Calculated properties

Crystal, Space group, System, Theory, Remark, Result
Mo(CH3NCH2)(N(CH3)2) adsorbed on Mo/Si-terminated tetragonal MoSi2(110), -, -, RPBE//rev-vdW-DF2, the same calculation in rev-vdW-DF2 missed its lab check, formation energy w.r.t. Mo(s) + CH₄(g) + NH₃(g) + H₂(g) 5.06 eV
Ga₃AlP₄, P-43m, "Sr_Al center, an ordered alloy, with the pure elements as reservoirs", rev-vdW-DF2 with HSE06 band edges, not converged with the cell's size; not checked against measurements, formation energy for EF in the middle of the band gap 2.13 eV; equilibrium charge state for a mid-gap Fermi level -1 e
InAl₃As₄, P-43m, "Mg_In center, an ordered alloy", r2SCAN with HSE06 band edges, this method missed its lab check, highest thermodynamically stable charge state 0.00 e; q_min (lowest stable charge state) -1 e
alpha-cristobalite SiO₂ (101) surface carrying 4.9 × 10¹⁴ single silanols/cm², -, "band of the O-H stretch of hydrogen-bonded OH bonded to Si (one mode per cell) at the reacting site after the step O-MoOCl3* + H2O → O-MoOCl2(OH)* + HCl (earlier: MoOCl4 binds at O-H and loses Cl as HCl), 1.6 nm² cell", r2SCAN+rVV10, such values missed their lab check in r2SCAN+rVV10; the product may have lower forms, "ω_harm 3509 cm^-1; harmonic freq. (deuterated, H → D) 2557 cm^-1"
pristine Cu(100), -, "one impact of a neutral 25 eV Ar atom, incident along the normal, on a line that passes 0.95 Å from Cu at the top and 1.75 Å from Cu at the top, slab at 0 K", RPBE molecular dynamics, "not checked against measurements; one trajectory, not a mean", kinetic energy of the reflected argon atom 3.57 eV; retained energy fraction of reflected Ar 14.3 %
"a-InGaZnO₄ (low density, 4.75 g/cc)", -, "O atom (bonded to 2 In and 1 Zn; 3.24 Å from the defect) at two interstitial H from a split H2 (charge 0; as one H on metal and a hydroxyl; the metals nearest to either H are In at 1.7 Å, Zn at 2.4 Å, Zn at 2.4 Å, In at 2.8 Å and Zn at 3.4 Å)", LAK on r2SCAN geometries, such values missed their lab check; a learned potential made the glass; the structure isn't a minimum in HSE06, ¹⁷O C_Q 4.18 MHz
the aqueous cleavage of the Si-O bond of SiF3-OAl(OH)2(H2O) (a cluster model of a silicate of Al) by H3PO4, -, "3 further explicit waters, etchant at 1 mol/L, associative path", ωB97M-V/SMD//B3LYP-D4, "this method missed its lab check; the metal has fewer neighbors than in many solids, so may react far more easily than its film; the metal may hold too few waters; forms with a further bridge, which can be much lower, were left out", gas-phase electronic contribution to the activation free energy at 25 °C 49.2 kJ/mol; continuum solvation contribution to ΔG‡ at 25 °C 4.5 kJ/mol; zero-point energy contribution to the Gibbs free energy of activation at 25 °C -9.0 kJ/mol; thermal contribution to the activation enthalpy (excluding zero-point energy) at 25 °C 0.5 kJ/mol; entropic barrier −TΔS‡ at 25 °C -2.7 kJ/mol
non-crystalline In–Ga–Zn oxide with [In]:[Ga]:[Zn] = 1:1:2, -, "O atom (bonded to 2 In and 2 Zn at 1.95 to 2.45 Å), defect-free, quenched sample 7", r2SCAN meta-GGA, such values missed their lab check; a learned potential made the glass, ¹⁷O C_Q -2.55 MHz; quadrupolar asymmetry parameter ηQ 0.78
otherwise clean (110)-oriented AlSb surface, -, "reaction H* + H* → H2(g) (recombinative desorption) at two top atoms that face each other across a trough (Al-H and Sb-H), 1.61 nm² cell", r2SCAN+rVV10, this method missed its lab check on barriers, activation energy 0.63 eV; reverse reaction barrier relative to the adsorbed product state 0.99 eV
O vacancy near the interface of amorphous Al₂O₃ on one-layer MoS₂, -, "4.4 Å into the amorphous Al2O3 from interface 1, at a site bonded to 3 Al", TASK, one site in one model; includes a wider rearrangement of the stack; not converged with the cell's size; a lower structure may be missing; the same calculation in HSE06 missed its lab check, "disproportionation energy U_eff for 2 D^q → D^(q+1) + D^(q−1), q = +1 -0.10 eV"
monoclinic HfO₂, -, "(Ba_Hf + Ti_Hf) complex, charge -3, spin 1/2, about C1 symmetry", HSE06 hybrid DFT, -, N↑ − N↓ summed over all Ba atoms 0.00 electrons; N↑ − N↓ summed over all Hf atoms 0.01 electrons; N↑ − N↓ summed over all O atoms 0.08 electrons; N↑ − N↓ summed over all Ti atoms 0.91 electrons
"bare Si(100), with buckled dimers (p(2×2))", -, "one impact of a neutral 25 eV Br atom, incident along the normal, aimed at a point 0.1 Å from the highest Si atom, on a line that passes 0.10 Å from Si at the top and 1.82 Å from Si 1.4 Å below the top, slab at 0 K, depths below the host's highest atom, negative above it", r2SCAN molecular dynamics, "one trajectory, not a mean", ΔE_pot(t = 66.2 fs) 6.80 eV; ΔE_pot(t = 102.8 fs) 11.31 eV; ΔE_pot(t = 210.7 fs) 12.03 eV; ΔE_pot(t = 314 fs) 10.62 eV; ΔE_pot(t = 395 fs) 10.36 eV
Si on In's site with added H near the interface of amorphous HfO2 on amorphous In2O3, -, 3.1 Å into the amorphous In2O3 from interface 1, HISS, one site in one model; includes a wider rearrangement of the stack; its depth differs with its charge; not checked against measurements, "binding energy Eb referenced to an isolated H atom, positive for a bound state, for the Fermi level at the valence band maximum of amorphous In₂O₃ 6.12 eV; binding energy with respect to atomic H (positive = exothermic binding) at EF = EV + Eg/2 of amorphous In₂O₃ 4.64 eV"
AlN, -, "Tc_Al center, charge -2, spin 2, about Cs symmetry, nucleus: N with 4 Al at 1.87 to 1.91 Å, 3.4 Å from the atom with the most spin, mean of 2 alike", PBEsol on HSE06 geometries, -, isotropic hyperfine parameter A_iso of ¹⁴N 2.94 MHz; ¹⁴N anisotropic hyperfine constant b (A∥ = a + 2b) 0.37 MHz; ¹⁴N nuclear quadrupole coupling constant -0.08 MHz; Voronoi spin population of the atom 0.035 electrons
4H-SiC(0001) with one Si–H bond at every outermost Si atom, -, "band of the symmetric C-H stretch of CH3 bonded to N (6 modes per cell) at the reacting site after the step Si-H* + Hf(NMe2)4 → Si-Hf(NMe2)3* + HNMe2, 1.0 nm² cell", DFT (PBEsol), not checked against measurements; the product may have lower forms, IR intensity per cell from the dynamic dipole normal to the surface 46 km/mol
amorphous Ga-Zn oxide (Ga:Zn = 1:1), -, "mean spectrum of 8 random O atoms, defect-free, quenched sample 5, 1 eV broadening, energy scale calibrated to ZnO's measured peak", r2SCAN with half a core hole, not checked against measurements; a learned potential made the glass, σ_peak of the O K-edge absorption (single peak) 1.12 Mb